First-principles data

GGA-PBE gives Li substituting for Ag in AgO (P42/mmc) (6.25% Li) (remark: doubtful: the average over energy may be far from the value at the Fermi level itself, and can even change the other way) a DOS near EF (about ±0.4 eV) of 0.492 states/eV per atom.
vdW-DF predicts that a neutral Mo vacancy (site 1 of 2) in NbWMo2Se8 (Pmm2) (24-atom cell) has a DOS near EF (about ±0.4 eV) of 0.603 states/eV per atom.
GGA-PBEsol predicts that PtCuAl4 (I422) has a DOS near EF (about ±0.4 eV) of 0.362 states/eV per atom.
r²SCAN predicts that neutral Si on the W site in orthorhombic Si4TaW (Cmmm) (cell size N_atoms = 36) has a DOS near EF (about ±0.4 eV) of 0.214 states/eV per atom.
r²SCAN predicts that Li at the Mg position in orthorhombic B4HfMg (Pmmm) (1 of 4 replaced) has a DOS near EF (about ±0.4 eV) of 0.214 states/eV per atom.
r2SCAN+SOC gives In at the Sn position in rhombohedral ordered Sn0.1Ge0.9 (R3m) (1 of 4 replaced) a DOS near EF (about ±0.4 eV) of 0.069 states/eV per atom.
GGA-PBEsol gives cubic LiPd7 (Fm-3m) (remark: doubtful) a DOS near EF (about ±0.4 eV) of 1.137 states/eV per atom.
r2SCAN+rVV10 gives hexagonal ZrCl3 (zirconium trichloride) (P6_3/mcm) (biaxially strained by +1.6% in the (0001) plane) (remark: doubtful: the k-points may have missed a band edge, or a crossing of bands) a DOS near EF (about ±0.4 eV) of 0.281 states/eV per atom.
r²SCAN predicts that a neutral Hf vacancy in rocksalt hafnium nitride (cell size N_atoms = 32) has a DOS near EF (about ±0.4 eV) of 0.277 states/eV per atom.
TPSS gives Hf at the Na position in tetragonal NaFeAs (sodium iron arsenide) (P4/nmm) (1 of 8 replaced) a DOS near EF (about ±0.4 eV) of 0.604 states/eV per atom, a net spin magnetic moment per cell of 0.000 μB and a maximum spin magnetic moment on a single atom of 2.080 μB.
r2SCAN+SOC predicts that Nb6BiSb (Pm-3) has a DOS near EF (about ±0.4 eV) of 0.592 states/eV per atom.
PW91 predicts that Pt on a lattice site in Ag (silver) (1 of 27 replaced) (remark: doubtful) has a DOS near EF (about ±0.4 eV) of 0.238 states/eV per atom.
GGA-PBE gives Ga at the Zn position in rhombohedral ZnSiAs2 (zinc silicon arsenide) (R3m) (1 of 7 replaced) a DOS near EF (about ±0.4 eV) of 0.175 states/eV per atom.
r²SCAN predicts that a neutral Cs vacancy in tetragonal CsO6Os2 (I4_1/amd) (cell size N_atoms = 36) has a DOS near EF (about ±0.4 eV) of 0.591 states/eV per atom.
r2SCAN+SOC gives W at the Ta position in C15 TaV2 (Fd-3m) (1 of 8 replaced) a DOS near EF (about ±0.4 eV) of 1.173 states/eV per atom.
GGA-PBEsol gives tetragonal CuSi2Zr (P4/nmm) (remark: doubtful) a DOS near EF (about ±0.4 eV) of 0.350 states/eV per atom.